Computed values

## the Σ3 (111)[1-10] symmetric tilt grain boundary in fcc Ir
RPBE results
remark: the same calculation in r2SCAN missed its lab check; sensitive to the k-points
grain boundary energy: 0.194 J/m²

## Σ9 (114)[1-10] symmetric tilt grain boundary in bcc Mo
RPBE results
remark: the same calculation in r2SCAN missed its lab check
grain boundary energy: 1.856 J/m²

## Σ57 (445)[1-10] symmetric tilt grain boundary in fcc Rh
GGA-PBEsol results
remark: the same calculation in r2SCAN missed its lab check
grain boundary energy: 1.220 J/m²

## Σ5 (790)/(11 -3 0)[001] asymmetric tilt grain boundary in bcc W
r2SCAN meta-GGA results
remark: this method missed its lab check
grain boundary energy: 2.915 J/m²
excess volume per area: 0.32 Å

## Σ19 (116)[1-10] symmetric tilt grain boundary in CsCl-type IrAl
r2SCAN meta-GGA results
remark: not checked against measurements
grain boundary energy: 1.306 J/m²
excess volume per area: 0.43 Å

## Σ21 (541)[-111] symmetric tilt grain boundary in CsCl-type RuAl
GGA-PBEsol results
remark: not checked against measurements
grain boundary energy: 1.617 J/m²